- zinc-blende gallium arsenide, complex of boron at the gallium position and tellurium at the arsenic position, q = +1, C3v: RPBE at r²SCAN's lattice mean distance from B to 3 As neighbours (for the defect's B, 64-site cell, one k-point) 2.138 Å